Calculated properties

| formula | case | theory | remark | result |
|---|---|---|---|---|
| (111) face of bare aluminum | ordered monolayer of the carboxylic acid C12H24O2 (R-COOH → RCOO* + ½ H2, R = undecyl), 4.84 molecules per nm², 1 per cell | BEEF-vdW on rev-vdW-DF2 geometries | this kind of calculation missed its lab check; such changes were mostly too negative; a thicker slab binds a little more weakly | work function shift ΔΦ on coating -1.60 eV |
| rutile TiO₂, clean (110) surface | ordered monolayer of the thiol C12H23F3S (R-SH → RS* + H*, R = 12,12,12-trifluorododecyl, H* on a surface anion), 3.92 molecules per nm², 3 per cell | rev-vdW-DF2 | this kind of calculation missed its lab check; sensitive to the slab's thickness; such changes were mostly too negative; not every molecule is bonded to the surface; protons moved, so the layer isn't quite the equation's product | ΔWF upon coating (vacuum-level offset, band bending not included) 1.26 eV |
| unpassivated (0001) face of hexagonal La₂O₃ | ordered monolayer of the phosphonic acid C12H27O3P (R-PO(OH)2 → RPO3H* + H*, R = dodecyl, H* on a surface anion), 2.99 molecules per nm², 2 per cell | r2SCAN+rVV10 on rev-vdW-DF2 geometries | this kind of calculation missed its lab check; such changes were mostly too negative; protons moved, so the layer isn't quite the equation's product; includes a rearrangement of the surface | ΔWF upon coating (vacuum-level offset, band bending not included) -0.51 eV |
| (111) face of bare iridium | ordered monolayer of the phosphonic acid C11H25O4P (R-PO(OH)2 → RPO3H* + ½ H2, R = 11-hydroxyundecyl), 3.93 molecules per nm², 1 per cell | r2SCAN+rVV10 on rev-vdW-DF2 geometries | this kind of calculation missed its lab check; such changes were mostly too negative | work function shift ΔΦ on coating -1.90 eV |
| hydroxylated monoclinic HfO₂(1̄11) with terminal and bridging OH densities of 2.3 and 2.3 nm⁻² respectively | ordered monolayer of the aminosilane C14H16F17NSi (O-H* + R-SiMe2(NMe2) → O-SiMe2R* + HNMe2, R = 1H,1H,2H,2H-perfluorodecyl), 2.29 molecules per nm², 1 per cell | optB88-vdW on rev-vdW-DF2 geometries | this kind of calculation missed its lab check; such changes were mostly too negative | ΔWF upon coating (vacuum-level offset, band bending not included) 0.84 eV |
| bare monoclinic ZrO₂(1̄11) substrate | ordered monolayer of the phosphonic acid C6H6F9O3P (R-PO(OH)2 → RPO3H* + H*, R = 1H,1H,2H,2H-perfluorohexyl, H* on a surface anion), 3.38 molecules per nm², 3 per cell | BEEF-vdW on rev-vdW-DF2 geometries | this kind of calculation missed its lab check; such changes were mostly too negative | ΔWF upon coating (vacuum-level offset, band bending not included) 0.58 eV |
| hydroxylated α-Al₂O₃(0001) surface with 15.3 bridging OH groups per nm² | ordered monolayer of the aminosilane C16H34F3NSi (O-H* + R-SiMe2(NMe2) → O-SiMe2R* + HNMe2, R = 12,12,12-trifluorododecyl), 2.04 molecules per nm², 2 per cell | rev-vdW-DF2 | this kind of calculation missed its lab check; such changes were mostly too negative | ΔWF upon coating (vacuum-level offset, band bending not included) 0.67 eV |
| bare AlN(10-10) | ordered monolayer of the thiol C6H5F9S (R-SH → RS* + H*, R = 1H,1H,2H,2H-perfluorohexyl, H* on a surface anion), 3.24 molecules per nm², 1 per cell | rev-vdW-DF2 | this kind of calculation missed its lab check; such changes were mostly too negative | ΔWF upon coating (vacuum-level offset, band bending not included) 0.62 eV |